Computed values

At the r2SCAN level, Sc3Ge7 (Cmmm) shows a reflectivity at 450 nm of 64 %, a reflectivity at 550 nm of 63 %, a reflectivity at 633 nm of 68 % and a reflectivity at 650 nm of 68 %.

According to r2SCAN, Ti3Zn4 (R-3) has a Ti 3d projected DOS at the Fermi level (states/eV per Ti atom) of 1.11 and a Zn 3d projected DOS at the Fermi level (states/eV per Zn atom) of 0.014.

At the r2SCAN level, Mg2AgZn3 (Fmmm) shows an Ag 4d projected DOS at the Fermi level (states/eV per Ag atom) of 0.025 and a Zn 3d projected DOS at the Fermi level (states/eV per Zn atom) of 0.004.

At the r2SCAN level, L12 Pd3Pt (Pm-3m) shows a magnitude of the Pd spin magnetic moment with spin-orbit coupling of 0.25 μB, a magnitude of the Pt spin magnetic moment with spin-orbit coupling of 0.27 μB and a net spin magnetisation including spin-orbit coupling of 0.98 μB per formula unit.

According to r²SCAN+U+rVV10, Cs3TlFe2Cl8 (C2) has a hole effective mass along the a axis of 19 m_e.

According to r2SCAN, In2Ga3 intermetallic (R-3m) has a principal EFG component Vzz at the Ga site of 1.89 ×10²¹ V/m², an asymmetry parameter of the electric field gradient at Ga of 0.32, a magnitude of CQ(Ga) of 7.82 MHz and a frequency of the uppermost Ga NQR line of 3.98 MHz.

According to r2SCAN, AgGa5 (P4/mmm) has an avg. Bader charge (Ag) of -0.14 e and an avg. Bader charge (Ga) of 0.03 e.

At the HSE06 level, Ba3PbZr2O9 (barium lead zirconium oxide) (P-3m1) shows a theoretical bandgap energy of 4.40 eV.

According to r2SCAN, Ca8N (calcium nitride) (Fm-3m) has a Drude plasma energy ħΩ_p of 2.64 eV, an rms band velocity at the Fermi level of 3.61 ×10⁵ m/s, a ρ0λ product of 28.8 ×10⁻¹⁶ Ω m² and a spin polarization of the current of -48 %.

At the r2SCAN level, Sc2Fe3Co intermetallic (P6_3/mmc) shows an absorptive part of the interband relative permittivity at 3 eV of 15 and an absorptive part of the interband relative permittivity at 5 eV of 8.0.

At the r2SCAN level, the 193Ir Mössbauer spectrum of Sc5ZrIr6 (Immm) shows a ⟨δ⟩ relative to Ir metal of 1.20 mm/s.

At the r²SCAN+rVV10 level, TiSnO3 (titanium tin oxide) (I4/m) shows a mean atomic volume of 14.1 Å3/atom.

According to HSE06, AgSe2O5 (Pbcn) has a maximum absolute site-projected moment within Ag spheres of 0.52 μB.

At the r²SCAN+rVV10 level, CsTmZnTe3 (cesium thulium zinc telluride) (Cmcm) shows a shear modulus G of 15.7 GPa, a Young's modulus E of 38.6 GPa, a Poisson coefficient of 0.23, a theoretical density of 5.95 g/cm3, a bulk modulus under hydrostatic loading of 22.4 GPa and a universal anisotropy of 1.0. Experiment gives CsTmZnTe3 (Cmcm) a density of 5.955 g/cm³ (orthorhombic, 153 K, calculated from X-ray cell).

At the r²SCAN+rVV10 level, La3PS2 (P-3m1) shows a mean atomic volume of 26.0 Å3/atom.

At the r²SCAN+rVV10 level, K2NaYCl6 (potassium sodium yttrium chloride) (P2_1/c) shows an effective hole mass along a direction tilted 16° from the normal to the a–b plane of 8.8 m_e, a b-axis hole effective mass of 25 m_e and a hole eff. mass (16° from a) of 31 m_e.

According to r2SCAN, La3Pd2Sn3 (Cmcm) has a g(EF) of 0.39 per eV per atom.

At the r²SCAN+rVV10 level, KAg2IrBr8 (potassium silver iridium bromide) (P-1) shows a theoretical bandgap energy of 0.00 eV.

At the r²SCAN shifted to the HSE06 gap level, Sr4CrN4 (strontium chromium nitride) (Pnma) shows a theoretical absorption threshold measured from the band-gap energy of 0.38 eV, a direct optical absorption onset E_onset at 10 μm⁻¹ of 2.65 eV, an optical absorption coefficient for vertical transitions at a wavelength of 589 nm of 0.00 per μm and an ideal solar conversion efficiency of a 0.5 micron thick PV cell without phonon-assisted absorption of 12.6 %.

At the r²SCAN+rVV10 level, La4CSb2 (I4/mmm) shows a ρλ along the worst axis of 24.1 ×10⁻¹⁶ Ω m².

According to r²SCAN + SOC, C4H14B5NO11 (P-1) has a r2SCAN gap with SOC of 5.87 eV.

According to HSE06, HfZrO4 (hafnium zirconium oxide) (P4/nbm) has a theoretical bandgap energy of 5.50 eV.

At the r2SCAN level, La4Ni3Sn8 intermetallic (Pmm2) shows a Bader volume averaged over La sites of 24.0 Å^3, a Bader volume averaged over Ni sites of 16.7 Å^3 and a Bader volume averaged over Sn sites of 28.4 Å^3.

According to r2SCAN, TiP2O7 (P2_1/c) has a 3d orbital population per Ti atom (occupied states) of 1.9, a mean energy of the filled titanium 3d states measured from the valence band edge of -3.84 eV, a 3p orbital population per P atom (occupied states) of 1.0, a mean energy of the filled phosphorus 3p states measured from the valence band edge of -5.31 eV, a 2p orbital population per O atom (occupied states) of 5.0 and a mean energy of the filled oxygen 2p states measured from the valence band edge of -2.90 eV.

According to r2SCAN, Y2ZrAg intermetallic (P4/mmm) has a magnetic moment per atom of 0.00 μB/atom.

According to r2SCAN, Mg3Pd2Ga2 (R-3m) has a Pd 4d projected DOS at the Fermi level (states/eV per Pd atom) of 0.12, a Ga 4s projected DOS at the Fermi level (states/eV per Ga atom) of 0.061 and a Ga 4p projected DOS at the Fermi level (states/eV per Ga atom) of 0.47.

At the r2SCAN level, La6Fe2Au intermetallic (Immm) shows a g(EF) of 0.84 per eV per atom.

According to HSE06, In4SeS5 (Pmmn) has a theoretical bandgap energy of 1.27 eV.

At the r2SCAN level, La3Al3Sn2 intermetallic (Cmcm) shows a ρλ along the worst axis of 34.6 ×10⁻¹⁶ Ω m².

According to r2SCAN, Ta2VB4 (tantalum vanadium boride) (Immm) has a reflectivity at 450 nm of 50 %, a reflectivity at 550 nm of 49 %, a reflectivity at 633 nm of 51 % and a reflectivity at 650 nm of 52 %.

According to r²SCAN+U, CrTi5P6O24 (P1) has a 3d orbital population per Cr atom (occupied states) of 4.0, a mean energy of the filled chromium 3d states measured from the valence band edge of -4.10 eV, a 3d orbital population per Ti atom (occupied states) of 2.1, a mean energy of the filled titanium 3d states measured from the valence band edge of -3.79 eV, a 3p orbital population per P atom (occupied states) of 1.0 and a mean energy of the filled phosphorus 3p states measured from the valence band edge of -7.84 eV.

At the r²SCAN+U level, FeCaSbO5 (C2/c) shows a Bader volume averaged over Ca sites of 12.6 Å^3, a Bader volume averaged over Fe sites of 9.6 Å^3, a Bader volume averaged over Sb sites of 8.8 Å^3 and a Bader volume averaged over O sites of 14.7 Å^3.